Computed values

Mn7Ni8Al5 in R3m, (11-20) slab / r2SCAN / electron work function 4.6 eV
Lu2Zn6Th2O6S7 in P-4m2, (101) surface / r2SCAN / surface formation energy 0.8 J/m²
Li2ZnSnS3 in R3m / r2SCAN / heat of formation -1.0 eV atom⁻¹
Ta21Se4S3 in C2/m / r2SCAN / ρ 13.82 g cm⁻³ / ΔE vs. competing phases 64 meV atom⁻¹ / cohesive energy 7.05 eV atom⁻¹ / DOS at the Fermi level 0.61 per eV per atom
PaMnRu2 in R-3m, (10-14) surface / r2SCAN / electron work function 3.9 eV
Na8Al6HSi6O26F in P1 / r2SCAN / ρ 2.38 g cm⁻³ / ΔE vs. competing phases 17 meV atom⁻¹ / cohesive energy 5.62 eV atom⁻¹
RuSbS in Pbca / r2SCAN+rVV10 / K0 150 GPa
CoIr3Be4 in Im-3m / r2SCAN / ρ 13.34 g cm⁻³ / ΔE vs. competing phases 31 meV atom⁻¹ / cohesive energy 5.65 eV atom⁻¹ / DOS at the Fermi level 0.68 per eV per atom
RbPbCl3 in Pnma / r2SCAN+rVV10 / heat of formation -1.8 eV atom⁻¹
ScPt8 in I4/mmm / r2SCAN / K0 246 GPa
Ti5Nb3B8C4 in R-3m / r2SCAN / heat of formation -0.9 eV atom⁻¹
B20 PtAl / r2SCAN / V/N 15 Å3/atom
NaMg2Sc2Zr2N3 in P-3m1 / r2SCAN / heat of formation -1.2 eV atom⁻¹
Ba2Mg2As2S in R-3m / G0W0@r2SCAN (with r2SCAN's spin-orbit coupling added) / calculated Eg^dir (G0W0+SOC) 2.75 eV / calculated energy difference between the lowest direct and fundamental quasiparticle gaps (G₀W₀ including spin–orbit coupling) 0.57 eV
Ta2N in P-3m1, (01-11) surface / r2SCAN / surface formation energy 2.0 J/m²
AsP in Pnma, (001) surface / r2SCAN+rVV10 / surface formation energy 0.1 J/m²